Calculated properties

Within HSEsol, a 2D sheet of Sc₂SeTe₂ is found to have an electron affinity (EA) of 4.8 eV.
Within HSE03, a 2D sheet of SnAsSe₃ (uniaxial strain of +2.4% in the sheet plane, transverse to the shortest primitive vector) (remark: doubtful: the k-points may have missed a band edge, or a crossing of bands) is found to have an electron affinity (EA) of 4.4 eV.
Within HSE06, a 2D sheet of Hf₄S₃Te₃Se₂ (strained +2% along both in-plane axes) is found to have an electron affinity (EA) of 4.8 eV.
A 2D sheet of PTeSbSe₂ (in the PTeAsSe₂ lattice) was studied in r2SCAN (remark: doubtful), where its electron affinity (EA) equals 4.2 eV.